Relaxed structures from a DFT study of Si on Ga's site next to a vacancy of Ga in Ga2O3 (C2/m); at a 4-fold site of Ga

They can include metastable forms, forms that only their symmetry keeps from distorting, and reference structures, such as a clean host or a free molecule. Many lattices were held, and may come from another functional. Learned potentials proposed many of the starting structures, and made any amorphous part.

A supercell with the defect (30 Ga, 48 O and 1 Si atoms, charge -2), relaxed in r2SCAN:
79
Lattice="-7.5171 -1.5199 5.6388 -6.1283 7.5996 -0.0022 -4.7395 -7.5996 -5.6432" pbc="T T T"
O -8.825 -3.047 -5.279
Ga -6.915 -2.998 -4.565
Ga -6.935 -6.06 -4.534
O -5.022 -6.002 -4.278
O -11.147 -1.5 -4.302
Ga -10.163 -3.023 -3.965
Ga -10.181 0.049 -4.019
O -7.36 -1.485 -3.455
O -7.221 -7.596 -3.397
O -7.259 -4.508 -3.401
O -9.688 0.002 -2.284
O -9.774 -6.083 -2.25
O -9.73 -3.026 -2.189
O -3.505 -1.487 -2.186
O -9.73 3.063 -2.199
Ga -12.961 -3.057 -1.684
Ga -6.827 -1.295 -1.695
Ga -6.848 4.33 -1.699
Ga -6.765 -4.46 -1.625
Ga -12.874 0.038 -1.6
O -5.748 0.195 -1.575
O -5.749 2.853 -1.573
O -5.834 -2.888 -1.392
O -11.978 -4.58 -1.348
O -11.982 -1.545 -1.34
O -11.941 1.59 -1.324
Ga -10.061 -7.619 -1.114
Ga -10.068 -4.552 -1.055
Ga -3.929 -3.03 -1.045
Ga -10.042 -1.463 -1.008
Ga -3.903 0 -1.001
Ga -9.944 1.472 -1.005
O -8.167 -4.573 -0.377
O -14.3 -3.032 -0.371
O -8.107 -1.56 -0.381
O -14.328 0.006 -0.427
O -8.158 4.547 -0.373
O -2.017 0.009 -0.345
O -8.185 1.559 -0.246
O -10.2 -0.039 0.239
O -10.239 -6.089 0.341
O -16.361 -1.508 0.31
O -10.227 -3.027 0.367
O -4.089 -1.506 0.374
O -4.057 1.514 0.421
O -10.278 3.08 0.375
Ga -8.327 -3.049 1.041
Ga -14.481 -1.514 0.991
Ga -8.441 0.048 0.999
Ga -14.483 1.52 0.995
Ga -8.343 2.984 1.001
Ga -8.317 6.072 1.05
O -6.444 -0.07 1.318
O -6.403 3.065 1.334
O -12.521 -4.415 1.389
O -6.422 -3.191 1.388
Ga -5.492 -1.619 1.62
O -12.636 -1.334 1.567
O -12.638 1.324 1.569
Ga -5.511 1.483 1.594
Ga -11.559 -5.971 1.674
Ga -11.536 -2.81 1.693
Ga -11.559 2.815 1.688
O -8.751 -4.592 2.182
O -8.655 -1.543 2.193
O -14.595 -0.001 2.216
O -8.654 4.546 2.183
O -8.698 1.518 2.277
Si -12.951 0 2.816
O -11.308 0.001 3.417
O -11.026 3.005 3.449
O -11.126 6.028 3.395
Ga -8.215 -1.629 3.961
Ga -8.204 1.471 4.012
O -13.381 4.415 4.243
O -7.234 -0.077 4.273
Ga -11.422 1.514 4.641
Ga -11.471 4.518 4.559
O -9.541 1.508 5.322

A supercell with the defect (30 Ga, 48 O and 1 Si atoms, charge -2), relaxed in HSE06:
79
Lattice="-7.5171 -1.5199 5.6388 -6.1283 7.5996 -0.0022 -4.7395 -7.5996 -5.6432" pbc="T T T"
O -8.824 -3.049 -5.271
Ga -6.913 -2.998 -4.563
Ga -6.933 -6.06 -4.534
O -5.019 -6.004 -4.283
O -11.142 -1.501 -4.308
Ga -4.048 -4.453 -3.966
Ga -10.171 -3.024 -3.968
Ga -10.186 0.048 -4.023
O -7.338 -1.486 -3.456
O -7.203 -7.596 -3.401
O -7.238 -4.509 -3.401
O -9.708 0.004 -2.29
O -9.794 -6.083 -2.246
O -9.754 -3.026 -2.191
O -3.528 -1.49 -2.187
O -9.753 3.062 -2.2
Ga -12.954 -3.055 -1.682
Ga -6.818 -1.303 -1.696
Ga -6.843 4.334 -1.699
Ga -6.762 -4.466 -1.623
Ga -12.876 0.037 -1.602
O -5.748 0.189 -1.579
O -5.75 2.857 -1.577
O -5.837 -2.897 -1.389
O -11.982 -4.579 -1.343
O -11.988 -1.541 -1.34
O -11.95 1.585 -1.321
Ga -10.064 -7.619 -1.113
Ga -10.071 -4.55 -1.055
Ga -3.932 -3.035 -1.044
Ga -10.042 -1.461 -1.011
Ga -3.906 -0.002 -1.004
Ga -9.945 1.468 -1.006
O -8.169 -4.572 -0.385
O -14.301 -3.031 -0.379
O -8.103 -1.561 -0.394
O -14.331 0.007 -0.436
O -2.02 0.004 -0.357
O -8.16 4.543 -0.383
O -8.203 1.566 -0.237
O -10.182 -0.046 0.231
O -16.358 -1.508 0.319
O -10.236 -6.083 0.354
O -10.226 -3.024 0.377
O -4.088 -1.507 0.381
O -4.055 1.514 0.43
O -10.282 3.081 0.388
Ga -8.325 -3.045 1.04
Ga -14.477 -1.515 0.991
Ga -8.44 0.052 1
Ga -14.48 1.522 0.998
Ga -8.343 2.981 1.006
Ga -8.314 6.07 1.049
O -6.435 -0.065 1.316
O -6.397 3.062 1.332
O -12.519 -4.419 1.385
O -6.42 -3.183 1.385
Ga -5.495 -1.614 1.619
O -12.635 -1.338 1.57
O -12.638 1.33 1.573
Ga -5.51 1.484 1.595
Ga -11.542 -2.814 1.693
Ga -11.568 2.822 1.689
O -8.729 -4.59 2.183
O -8.632 -1.542 2.194
O -14.584 -0.002 2.206
O -8.631 4.547 2.185
O -8.676 1.516 2.285
Si -12.951 0 2.816
O -11.318 0.001 3.426
O -11.048 3.006 3.449
O -11.147 6.029 3.395
Ga -8.209 -1.626 3.962
Ga -8.199 1.472 4.017
O -13.384 4.419 4.247
O -7.238 -0.076 4.281
Ga -11.426 1.514 4.641
Ga -11.473 4.518 4.556
O -9.544 1.508 5.314

A supercell with the defect (30 Ga, 48 O and 1 Si atoms, charge -2), relaxed in PBEsol:
79
Lattice="-7.5171 -1.5199 5.6388 -6.1283 7.5996 -0.0022 -4.7395 -7.5996 -5.6432" pbc="T T T"
O -8.825 -3.047 -5.277
Ga -6.913 -2.999 -4.562
Ga -6.933 -6.06 -4.531
O -5.019 -6.002 -4.278
O -11.144 -1.5 -4.302
Ga -4.043 -4.45 -3.964
Ga -10.165 -3.023 -3.963
Ga -10.181 0.049 -4.018
O -7.365 -1.485 -3.457
O -7.226 -7.597 -3.401
O -7.263 -4.509 -3.4
O -9.679 0.004 -2.286
O -9.771 -6.082 -2.246
O -9.726 -3.025 -2.188
O -3.499 -1.487 -2.185
O -9.725 3.062 -2.198
Ga -12.96 -3.056 -1.687
Ga -6.823 -1.3 -1.698
Ga -6.848 4.332 -1.703
Ga -6.762 -4.464 -1.626
Ga -12.876 0.037 -1.606
O -5.752 0.194 -1.57
O -5.754 2.853 -1.568
O -5.835 -2.892 -1.394
O -11.98 -4.579 -1.348
O -11.984 -1.543 -1.341
O -11.942 1.586 -1.324
Ga -10.064 -7.618 -1.116
Ga -10.07 -4.55 -1.056
Ga -3.93 -3.032 -1.046
Ga -10.041 -1.461 -1.012
Ga -3.905 -0.001 -1
Ga -9.942 1.471 -1.005
O -8.166 -4.571 -0.377
O -14.3 -3.033 -0.373
O -8.102 -1.558 -0.382
O -14.328 0.006 -0.431
O -8.157 4.545 -0.373
O -2.017 0.008 -0.345
O -8.183 1.562 -0.243
O -10.202 -0.041 0.237
O -10.24 -6.087 0.341
O -16.362 -1.509 0.308
O -10.228 -3.025 0.367
O -4.091 -1.509 0.374
O -4.057 1.514 0.425
O -10.283 3.078 0.375
Ga -8.326 -3.048 1.042
Ga -14.478 -1.515 0.988
Ga -8.443 0.049 0.998
Ga -14.48 1.521 0.995
Ga -8.344 2.982 1.006
Ga -8.315 6.07 1.05
O -6.443 -0.066 1.318
O -6.401 3.064 1.335
O -12.519 -4.415 1.389
O -6.422 -3.188 1.39
Ga -5.495 -1.616 1.622
O -12.631 -1.333 1.561
O -12.633 1.326 1.564
Ga -5.509 1.483 1.6
Ga -11.537 -2.812 1.696
Ga -11.562 2.82 1.692
O -8.758 -4.593 2.182
O -8.659 -1.542 2.192
O -14.6 -0.002 2.213
O -8.659 4.545 2.182
O -8.707 1.516 2.28
Si -12.951 0 2.816
O -11.301 0.002 3.419
O -11.123 6.029 3.394
O -11.021 3.005 3.45
Ga -8.214 -1.629 3.96
Ga -8.204 1.471 4.012
O -13.384 4.415 4.243
O -7.238 -0.077 4.274
Ga -11.424 1.515 4.644
Ga -11.473 4.519 4.555
O -9.541 1.509 5.324

A supercell with the defect (30 Ga, 48 O and 1 Si atoms, charge -2), relaxed in RPBE:
79
Lattice="-7.5171 -1.5199 5.6388 -6.1283 7.5996 -0.0022 -4.7395 -7.5996 -5.6432" pbc="T T T"
O -8.833 -3.047 -5.288
Ga -6.918 -2.998 -4.555
Ga -6.944 -6.061 -4.515
O -5.026 -5.997 -4.261
O -11.153 -1.497 -4.284
Ga -10.156 -3.02 -3.959
Ga -10.177 0.054 -4.01
O -7.274 -7.597 -3.383
O -7.311 -4.506 -3.391
O -7.405 -1.483 -3.447
O -9.722 -6.082 -2.264
O -9.62 0.003 -2.288
O -9.675 -3.021 -2.192
O -3.457 -1.482 -2.194
O -9.669 3.065 -2.209
Ga -12.968 -3.059 -1.691
Ga -6.839 -1.279 -1.695
Ga -6.857 4.314 -1.701
Ga -6.763 -4.454 -1.626
Ga -12.871 0.042 -1.597
O -5.753 0.209 -1.562
O -5.753 2.839 -1.561
O -11.971 -4.583 -1.365
O -5.831 -2.877 -1.405
O -11.975 -1.547 -1.357
O -11.925 1.594 -1.344
Ga -10.053 -7.618 -1.132
Ga -10.056 -4.552 -1.071
Ga -3.924 -3.026 -1.058
Ga -10.036 -1.459 -1.01
Ga -3.894 0.005 -1.01
Ga -9.92 1.474 -1.015
O -8.156 -4.575 -0.367
O -14.291 -3.032 -0.361
O -8.099 -1.554 -0.361
O -14.32 0.006 -0.417
O -8.15 4.549 -0.362
O -2.008 0.015 -0.33
O -8.147 1.551 -0.255
O -10.238 -0.031 0.249
O -10.249 -6.094 0.326
O -16.373 -1.509 0.299
O -10.235 -3.029 0.355
O -4.101 -1.505 0.363
O -4.065 1.515 0.411
O -10.286 3.075 0.355
Ga -14.491 -1.512 0.999
Ga -8.466 0.047 1.009
Ga -14.491 1.515 1.004
Ga -8.349 2.979 1.004
Ga -8.333 -3.053 1.054
Ga -8.329 6.073 1.065
O -6.46 -0.074 1.337
O -12.522 -4.405 1.398
O -6.426 -3.202 1.401
O -6.41 3.067 1.35
Ga -5.493 -1.625 1.622
O -12.633 -1.32 1.555
O -12.632 1.31 1.556
Ga -5.514 1.478 1.59
Ga -11.552 -5.961 1.673
Ga -11.528 -2.794 1.695
Ga -11.547 2.798 1.688
O -8.8 -4.598 2.189
O -8.716 -1.545 2.203
O -14.623 -0.002 2.248
O -8.711 4.541 2.186
O -8.764 1.517 2.282
Si -12.951 0 2.816
O -11.279 0.001 3.385
O -10.981 3.003 3.441
O -11.074 6.026 3.385
Ga -8.221 -1.639 3.961
Ga -8.208 1.467 4.004
O -13.38 4.405 4.235
O -7.231 -0.083 4.258
Ga -11.467 4.517 4.548
Ga -11.411 1.512 4.633
O -9.529 1.509 5.333
